Calculated properties

When an unsupported 6-cation-layer (001) slab cleaved from ferroelectric o-Hf0.5Zr0.5O2 (Pca21) (polarization along c, alternating Hf and Zr planes, 1 F⁻ adsorbed on the positive surface and as many H⁺ on the negative surface per 26 Å² cell) is calculated with r2SCAN+rVV10 (remark: not checked against measurements), the change from the bulk in the spacing between cation layers 1 and 2 (counted from the polarization's positive face) is -5.5 %, the change from the bulk in the spacing between cation layers 2 and 3 (counted from the polarization's positive face) is -0.8 %, the change from the bulk in the spacing between cation layers 3 and 4 (counted from the polarization's positive face) is -0.7 %, the change from the bulk in the spacing between cation layers 4 and 5 (counted from the polarization's positive face) is 0.4 % and the change from the bulk in the spacing between cation layers 5 and 6 (counted from the polarization's positive face) is -1.3 %.

When a free-standing (101) film of 8 cation layers cut from polar orthorhombic (Pca21) HfO2 (polar axis c, with 3 NH3 taken up on each face per 36 Å² cell) is calculated with r2SCAN+rVV10 (remark: not checked against measurements; it may have no barrier to the lower form; only metastable), the change from the bulk in the spacing between cation layers 1 and 2 (counted from the polarization's positive face) is -16.2 %, the change from the bulk in the spacing between cation layers 2 and 3 (counted from the polarization's positive face) is 6.0 %, the change from the bulk in the spacing between cation layers 3 and 4 (counted from the polarization's positive face) is -0.5 %, the change from the bulk in the spacing between cation layers 4 and 5 (counted from the polarization's positive face) is 1.6 %, the change from the bulk in the spacing between cation layers 5 and 6 (counted from the polarization's positive face) is 1.6 % and the change from the bulk in the spacing between cation layers 6 and 7 (counted from the polarization's positive face) is 5.0 %.

When an unsupported 2-cation-layer (001) slab cleaved from ferroelectric o-ZrO2 (Pca21) (polar along c, unpassivated, lateral cell optimized, areas and face polarities as cut) is calculated with r2SCAN+rVV10 (remark: this method missed its lab check; the film left that phase as it relaxed, and what it became depends on the search), the change from the bulk in the spacing between cation layers 1 and 2 (counted from the polarization's positive face) is -5.0 %.